Calculated properties

Crystal	System	Theory	Remark	Result
low-density amorphous structure of InGaZnO4 at 5.24 grams per cubic centimetre	Ga atom (bonded to 4 O; 3.84 Å from the defect) at an O vacancy holding one H (charge -1; as H on metal; the missing O was bonded to 2 In and 1 Ga; nearest metals Ga at 1.8 Å, In at 2.2 Å, In at 2.5 Å, Ga at 3.2 Å and In at 3.5 Å)	DFT (r2SCAN)	such values missed their lab check; a learned potential made the glass; metals trap two of the electrons, and in HSE06 such forms are almost never as stable as charge +1; includes a lasting rearrangement of the glass	quadrupole coupling C_Q of ⁷¹Ga -26.0 MHz; field-gradient asymmetry η 0.63
amorphous In-Ga-Zn-O (In:Ga:Zn = 2:2:1)	Ga atom (bonded to 4 O at 1.83 to 1.88 Å) (the higher in coupling of 2 such), defect-free, quenched sample 1	LAK on r2SCAN geometries	such values missed their lab check; a learned potential made the glass	quadrupole coupling C_Q of ⁷¹Ga -11.9 MHz
amorphous In-Ga-Zn-O (In:Ga:Zn = 4:2:3)	Ga atom (bonded to 4 O at 1.83 to 1.88 Å), defect-free, quenched sample 3	DFT (r2SCAN)	such values missed their lab check; a learned potential made the glass	quadrupole coupling C_Q of ⁷¹Ga -12.2 MHz; field-gradient asymmetry η 0.51
a-InGaO (In:Ga = 1:1)	Ga atom (bonded to 4 O at 1.84 to 1.85 Å), defect-free, quenched sample 3	r2SCAN with semicore states	such values missed their lab check; a learned potential made the glass	quadrupole coupling C_Q of ⁷¹Ga -13.3 MHz